According to r2SCAN meta-GGA, the scandium–carbon complex (Sc_Si–C_i) in 4H-silicon carbide (4H polytype, charge -2, Cs symmetry, local vibrational mode: the highest of 3, mainly a stretch of C-C) has a share of the mode's kinetic energy (on a C 1.38 Å from the defect's C) of 0.49, a share of the mode's kinetic energy (on the defect's C) of 0.48 and an angle of the motion from the c axis (for the defect's C) of 80 degrees.
According to r2SCAN meta-GGA, the arsenic–carbon complex (As_Si–C_Si) in alpha-quartz silica [P3221, #154] (charge +1, C1 symmetry, local vibrational mode: the 2nd highest of 2) has a share of the mode's kinetic energy (on the defect's C) of 0.66, a share of the mode's kinetic energy (on an O 1.29 Å from the defect's C) of 0.14, a share of the mode's kinetic energy (on an O 1.28 Å from the defect's C, the higher in share of 2 such) of 0.11, a share of the mode's kinetic energy (on an O 1.28 Å from the defect's C, the lower in share of 2 such) of 0.04 and an angle of the motion from the c axis (for the defect's C) of 65 degrees.
According to r2SCAN meta-GGA, the boron–zinc complex (B_Si–Zn_Si) in silicon (charge -1, C3v symmetry, local vibrational mode: the only one, 2-fold degenerate) has a share of the mode's kinetic energy (on the defect's B) of 0.78, a share of the mode's kinetic energy (on a Si 2.03 Å from the defect's B) of 0.07, a share of the mode's kinetic energy (on a Si 2.04 Å from the defect's B, the higher in share of 2 such) of 0.07 and a share of the mode's kinetic energy (on a Si 2.04 Å from the defect's B, the lower in share of 2 such) of 0.07.
At the r2SCAN meta-GGA level, nitrogen at an interstitial site in bixbyite indium oxide (charge +1, C1 symmetry, local vibrational mode: the only one, mainly a stretch of O-N) shows a share of the mode's kinetic energy (on the defect's N) of 0.53, a share of the mode's kinetic energy (on an O 1.25 Å from the defect's N) of 0.47 and an angle of the motion from a ⟨110⟩ direction (for the defect's N) of 18 degrees.
According to r2SCAN meta-GGA, the silicon–nitrogen complex (Si_Hf–N_i) in monoclinic hafnium oxide (charge -1, at a 4-fold site of O, C1 symmetry, local vibrational mode: the 4th highest of 4, shared by the defect's Si and N) (remark: may lie within the host's longitudinal optical band) has a share of the mode's kinetic energy (on the defect's N) of 0.46, a share of the mode's kinetic energy (on the defect's Si) of 0.22, a share of the mode's kinetic energy (on an O 1.65 Å from the defect's Si, the higher in share of 2 such) of 0.07, a share of the mode's kinetic energy (on an O 1.65 Å from the defect's Si, the lower in share of 2 such) of 0.04, a share of the mode's kinetic energy (on an O 1.69 Å from the defect's Si) of 0.03 and a share of the mode's kinetic energy (on an O 1.45 Å from the defect's N) of 0.02.
According to r2SCAN meta-GGA, the boron–carbon complex (B_Si–C_Si) in β-silicon nitride (charge +1, Cs symmetry, local vibrational mode: the highest of 4 found about its light atoms, mainly a stretch of N-C) (remark: further local modes may be missing) has a share of the mode's kinetic energy (on the defect's C) of 0.63, a share of the mode's kinetic energy (on an N 1.38 Å from the defect's C) of 0.22, a share of the mode's kinetic energy (on an N 1.40 Å from the defect's C, the higher in share of 2 such) of 0.03, a share of the mode's kinetic energy (on an N 1.40 Å from the defect's C, the lower in share of 2 such) of 0.03 and an angle of the motion from the c axis (for the defect's C) of 89 degrees.
According to r2SCAN meta-GGA, the indium–hydrogen complex (In_Ga–H_i) in gallium nitride (charge -1, Cs symmetry, local vibrational mode: the 2nd highest of 3) has a share of the mode's kinetic energy (on the defect's H) of 0.95 and an angle of the motion from the c axis (for the defect's H) of 89 degrees.
At the r2SCAN meta-GGA level, the lanthanum–hydrogen complex (La_Al–H_i) in corundum (alumina) (charge -1, C1 symmetry, local vibrational mode: the highest of 3) shows a share of the mode's kinetic energy (on the defect's H) of 0.97 and an angle of the motion from the c axis (for the defect's H) of 12 degrees.
At the r2SCAN meta-GGA level, the carbon–silicon complex (C_O–Si_Hf) in HZO [Pc, #7] (polar orthorhombic phase, Hf and Zr in alternate (001) planes, charge +4, at a 4-fold site of O, C1 symmetry, local vibrational mode: the 5th highest of 5) (remark: may lie within the host's longitudinal optical band) shows a share of the mode's kinetic energy (on an O 1.68 Å from the defect's Si) of 0.32, a share of the mode's kinetic energy (on an O 1.28 Å from the defect's C, the higher in share of 2 such) of 0.14, a share of the mode's kinetic energy (on an O 1.28 Å from the defect's C, the lower in share of 2 such) of 0.12, a share of the mode's kinetic energy (on an O 1.75 Å from the defect's Si) of 0.12, a share of the mode's kinetic energy (on the defect's C) of 0.11 and a share of the mode's kinetic energy (on an O 1.66 Å from the defect's Si) of 0.07.